Computed values

Formula & Space group & Functional & Result \\
\hline
orthorhombic Ni$_5$P$_2$Sc & Immm & r2SCAN & mean Bader basin volume (Sc) 10.7 Å³; mean Bader basin volume (Ni) 11.6 Å³; mean Bader basin volume (P) 14.2 Å³ \\
SnSiSe4 & P-42c & r²SCAN+rVV10 & calculated band gap 0.71 eV \\